MnCo4Ga3 in Pmmm, +1.6% biaxial strain in the (100) plane by PBEsol+DMFT → long-time d-shell moment in the paramagnet (maximum over sites) 3.400 μ_B, maximum instantaneous local moment of a d shell 3.591 μ_B
Nb3 O6 W1 in R3, no. 146 by PET-OMAD-S (machine-learned potential) → C44 170.8 GPa, Poisson's ratio (Hill) 0.325, polycrystalline P-wave velocity 6.745 km s⁻¹, transverse sound velocity v_t of the polycrystalline aggregate 3.436 km s⁻¹, Debye temperature Θ_D from the average sound velocity 513.5 K